Simulation summary

[r²SCAN] CoO2Pd delafossite, uniaxially strained by +0.5% along [0001]: average lateral strain = -0.142 %
[r²SCAN] L10 CoPt, uniaxially strained by -2% along [001]: average lateral strain = 0.641 %